First-principles data

Calculations on a neutral selenium vacancy (V_Se) (next to 2 Pd and 1 Sn) in Pd₂SnTe₃Se₃ in Cm (pure-element reservoirs, 27-atom supercell) with SOGGA (remark: doubtful: it includes the strain energy of another functional's geometry) yield a formation energy of 1.28 eV.
Calculations on a neutral lanthanum vacancy (V_La) (8-fold site) in Mg₃La₄Ag in P4/mmm (pure-element reservoirs, 32-atom supercell) with r²SCAN (remark: doubtful) yield a formation energy of 1.73 eV.
With r²SCAN, we obtain for a neutral silver-on-barium antisite defect (Ag_Ba) in BaAg₂GeS₄ in I222 (pure-element reservoirs, 32-atom supercell) a formation energy of 5.77 eV.
Calculations on a neutral sulfur vacancy (V_S) (site 2 of 6) in W₃MoS₆Te₂ in P3m1 (pure-element reservoirs, 36-atom supercell) with r2SCAN+D3(BJ) yield a formation energy of 3.89 eV.
With r²SCAN, we obtain for a neutral tantalum-on-titanium antisite defect (Ta_Ti) in Ta₂TiC₃ in P3̄m1 (pure-element reservoirs, 48-atom supercell) a formation energy of 0.41 eV.
With GGA-PBEsol, we obtain for a neutral Mn vacancy (next to 3 Co, 3 Mn and 6 Nb) in Nb3Mn5Co3Al in P3m1 (36-atom cell, from the pure elements) (remark: doubtful: the cells may be in different spin or electronic states, so their differences needn't come from the stated change) a formation energy of 2.75 eV.
Calculations on a neutral Zr-on-Zn antisite in ZrCu2Zn in Fm-3m (32-atom cell, from the pure elements) with LDA (remark: doubtful: it includes the strain energy of another functional's geometry) yield a formation energy of 1.36 eV.
Calculations on a neutral cobalt vacancy (V_Co) (site 1 of 2) in RuCo₂CuAl₄ in P4/mmm (pure-element reservoirs, 32-atom supercell) with HSE (remark: doubtful: it includes the strain energy of another functional's geometry) yield a formation energy of 0.34 eV.
With r2SCAN+SOC, we obtain for neutral interstitial titanium (Tiᵢ) in TiMo₃Te₈ in P6̄m2 (pure-element reservoirs, 36-atom supercell) (remark: doubtful: it includes the strain energy of another functional's geometry) a formation energy of 1.08 eV.
Calculations on a neutral aluminum-on-scandium antisite defect (Al_Sc) (site 2 of 2) in YSc₄AlN₆ in C2/m (pure-element reservoirs, 36-atom supercell) with HSE (remark: doubtful: it includes the strain energy of another functional's geometry) yield a formation energy of 2.12 eV.
Calculations on a neutral Zr vacancy (next to 8 In, 1 Mg and 3 Zr) in MgZr5In6 in P-1 (24-atom cell, from the pure elements) with GGA-PBEsol yield a formation energy of 1.32 eV.
Calculations on a neutral hafnium-on-scandium antisite defect (Hf_Sc) in Sc₂HfB₆ in P6/mmm (pure-element reservoirs, 27-atom supercell) with HSE (remark: doubtful: it includes the strain energy of another functional's geometry) yield a formation energy of -0.58 eV.